When the BaCs2I4 (0 1 0) surface (C2/m, No. 12) (slab thickness = 10.1 Å) is calculated with r²SCAN, the surface energy γ is 0.20 J m⁻².
When GaAlS2I2 (Pc, No. 7) is calculated with HSE06+D3(BJ), the theoretical energy band gap is 2.09 eV.
We ran WC on a neutral germanium-site vacancy (V_Ge) (next to 3 Ge and 1 Si) in Ge2Si (P-3m1, No. 164) (24-atom cell, Ge-rich growth conditions) (remark: doubtful: it includes the strain energy of another functional's geometry) and found that its energy of formation is 2.34 eV.
We ran r²SCAN on a neutral Mo-on-Ga antisite in Mo6PtGa (Pm-3) (32-atom cell) and found that its average outward displacement of the defect's nearest neighbors is 0.020 Å and its largest displacement of a host atom is 0.020 Å.